Calculated properties

1. La2O9Ti3 (#11): r2SCANh ε_∞ 5.29, lowest optical phonon frequency at Γ -169 cm⁻¹, highest zone-centre phonon wavenumber with the longitudinal-optical (LO) correction 825 cm⁻¹
2. sodium ferrate (#63): PBEsol+U ε_∞ 3.46, frequency of the lowest-lying optical mode -40 cm⁻¹, highest zone-centre phonon wavenumber with the longitudinal-optical (LO) correction 916 cm⁻¹
3. gadolinium hafnate (#227): HSE06, on the structure from r2SCAN ε_∞ 4.06
4. Ca4CrO12TiV2 (#2): HSE06, on the structure from r2SCAN+U ε_∞ 5.67